DFT results

Within r2SCAN+rVV10, CrPS3 (Pnma) is found to have a largest local spin moment inside an integration sphere of 2.57 μB and an energy by which the best altermagnetic configuration is favored over the best non-altermagnetic one of -3.3 meV per magnetic atom.

Within r2SCAN+U, La2CoO5 (P1) is found to have a largest local spin moment inside an integration sphere of 2.26 μB.

Within r2SCAN, HfMoMn (Imma) is found to have a largest local spin moment inside an integration sphere of 2.53 μB and an energy by which the best altermagnetic configuration is favored over the best non-altermagnetic one of -184 meV per magnetic atom.

Within r2SCAN, CoRuIr$_6$ (P4/mmm, No. 123) is found to have a largest local spin moment inside an integration sphere of 2.08 μB.